DFT-PBEsol predicts that a two-dimensional crystal of HfPbTe2Se2 (at the lattice parameters of HfSnTe2Se2) (remark: doubtful) has a density of states within about 0.2 eV of the Fermi level of 0.358 states/eV per atom. DFT-PBE gives ScMgBiSb (P4/nmm, no. 129) (at the lattice parameters of LaMgBiSb) a density of states within about 0.2 eV of the Fermi level of 0.622 states/eV per atom.